Calculated properties

[r2SCAN molecular dynamics] surface of amorphous HfO2, initially bare, where 0.8 O per nm² are each replaced by 2 F, recoil ejection of Hf from the surface, Hf launched straight out along the surface normal, 5×Hf-O + 1×Hf-F bonds, 1.08 Å under the highest atom, A = 1.19 nm², T = 0 K (remark: not checked against measurements; a learned potential made the glass): estimated final outward KE of escaped HfFO2 following a recoil of 19.77 eV = 0.58 eV, estimated final outward KE of escaped HfFO2 following a recoil of 20.86 eV = 1.62 eV, estimated final outward KE of escaped HfFO2 following a recoil of 34.77 eV = 16.24 eV